formula & case & functional & remark & mean Born effective charge of Al [e] & mean Born effective charge of Hf [e] & mean Born effective charge of P [e] & mean Born effective charge of O [e] \\
\hline
tetragonal (P42/nmc) HfO$_{2}$ co-doped with 3.12 at.% Al and 3.12 at.% P (cation basis) & stress-free, one quasi-random Hf30AlPO64 cell & r2SCAN+rVV10 & the tetragonal cell is distorted, and is tetragonal only on average & 3.29 & 5.22 & 4.16 & -2.57 \\